Calculated properties

RuCo₆ (C2/m) (biaxial ε∥ = +1%, (100) plane) was studied in PBEsol, where its maximum first-shell Co–neighbour separation r_max equals 2.546 angstrom and its out-of-plane strain normal to (100) equals -0.870 %. Within r²SCAN, Ru3CoAgAl4 (Fmm2) is found to have a maximum first-shell Co–neighbour separation r_max of 3.100 angstrom.